First-principles data

Hf<sub>2</sub>CBi (P6<sub>3</sub>/mmc) / SevenNet-0 (machine-learned potential) (remark: without LO-TO splitting) / highest-frequency Γ mode without LO–TO splitting: 443 cm-1
Fe3Ir8 (C2/m) / GGA-PBEsol (remark: without LO-TO splitting) / highest-frequency Γ mode without LO–TO splitting: 227 cm-1
intermetallic Co<sub>4</sub>PtNi<sub>2</sub> (R3m) / GGA-PBEsol (remark: without LO-TO splitting) / highest-frequency Γ mode without LO–TO splitting: 295 cm-1
Li<sub>2</sub>TlMnBr<sub>6</sub> (lithium thallium manganese bromide) (P-1) / GGA-PBEsol (remark: without LO-TO splitting) / highest-frequency Γ mode without LO–TO splitting: 298 cm-1
CaIr<sub>2</sub>GaSi (calcium iridium gallium silicide) (P4/nmm) / GGA-PBEsol (remark: without LO-TO splitting) / highest-frequency Γ mode without LO–TO splitting: 468 cm-1
MnFeS<sub>3</sub> (manganese iron sulfide) (P2<sub>1</sub>/m) / GGA-PBEsol (remark: without LO-TO splitting) / highest-frequency Γ mode without LO–TO splitting: 384 cm-1
Sc<sub>2</sub>NiAs (scandium nickel arsenide) (Amm2) / GGA-PBEsol (remark: without LO-TO splitting) / highest-frequency Γ mode without LO–TO splitting: 264 cm-1
Hf4Se (I-42d) / MACE-MPA-0 (machine-learned potential) (remark: without LO-TO splitting) / highest-frequency Γ mode without LO–TO splitting: 184 cm-1
SnSi<sub>8</sub>C (Cm) / GGA-PBEsol (remark: without LO-TO splitting) / highest-frequency Γ mode without LO–TO splitting: 701 cm-1
intermetallic NiPtBi<sub>2</sub> (P-3m1) / vdW-DF-C09 (remark: without LO-TO splitting) / highest-frequency Γ mode without LO–TO splitting: 197 cm-1
mu-Ta<sub>7</sub>Ni<sub>6</sub> / GGA-PBEsol (remark: without LO-TO splitting) / highest-frequency Γ mode without LO–TO splitting: 340 cm-1
intermetallic PtCuAl (F-43m) / PET-OMat-S (machine-learned potential) (remark: without LO-TO splitting) / highest-frequency Γ mode without LO–TO splitting: 257 cm-1
ordered Mg<sub>0.4</sub>Cd<sub>0.6</sub>S<sub>0.8</sub>Se<sub>0.2</sub> (Imm2) / PET-OMat-S (machine-learned potential) (remark: without LO-TO splitting) / highest-frequency Γ mode without LO–TO splitting: 356 cm-1
SrMgPd2Ga (I-4m2) / GGA-PBEsol (remark: without LO-TO splitting) / highest-frequency Γ mode without LO–TO splitting: 267 cm-1
RuSnSe (P21/c) / PET-OMAD-S (machine-learned potential) (remark: without LO-TO splitting) / highest-frequency Γ mode without LO–TO splitting: 286 cm-1
Ge5Te6 (C2/m) / GGA-PBEsol (remark: without LO-TO splitting) / highest-frequency Γ mode without LO–TO splitting: 178 cm-1